low-density non-crystalline InGaZnO₄ (mass density 5.53 g/cm³), Zn atom (bonded to 5 O; 3.82 Å from the defect) at an O vacancy (charge +2; the missing O was bonded to 1 Ga and 3 Zn; nearest metals Ga at 2.3 Å, Zn at 2.6 Å, Zn at 3.1 Å, Zn at 3.5 Å and Ga at 3.6 Å) / HSE06 on r2SCAN geometries (remark: such values missed their lab check; a learned potential made the glass) / ⁶⁷Zn quadrupolar coupling constant C_Q -27.9 MHz